{"compound": "amorphous phase of InGaZnO4 (270 K/ps quench)", "system": "In atom (bonded to 6 O; 3.61 Å from the defect) at an O vacancy (charge 0; the missing O was bonded to 2 In, 1 Ga and 1 Zn; nearest metals Ga at 1.6 Å, In at 1.9 Å, Zn at 2.0 Å, In at 2.3 Å and In at 3.6 Å)", "method": "r2SCAN", "remark": "not checked against measurements; a learned potential made the glass; with the core hole its sign may differ", "initial-state In 1s core-level shift (CLS) from the mean In binding energy in the defect-free film [eV]": -0.10, "In 1s BE shift (initial state only, same atom, defective minus pristine) [eV]": 0.08}